{"formula": "O2 on unpassivated Ge(111) (2×2) with adatoms and rest atoms", "case": "coverage 0.60 per nm², reacted: 2 of its O on 1 Ge, inserted into a surface bond, and in the surface 1 Ge-Ge bond opened", "xc": "RPBE-D3//r2SCAN+rVV10", "remark": "the same calculation in r2SCAN+rVV10 missed its lab check; other products may be lower", "adsorption energy with surface reaction, referenced to the gas-phase molecule (exothermic negative) [eV]": -1.67}
{"formula": "B2H6 adsorbed on hydroxylated monoclinic HfO2(001), with 7.6 bridging OH per nm²", "case": "coverage 0.95 per nm², reacted: 1 of its B on 1 O, 1 of its H on 1 Hf, rearranged, and in the adsorbate 1 B-H bond opened", "xc": "rev-vdW-DF2//r2SCAN+rVV10", "remark": "not checked against measurements; other products may be lower", "adsorption energy with surface reaction, referenced to the gas-phase molecule (exothermic negative) [eV]": -0.93}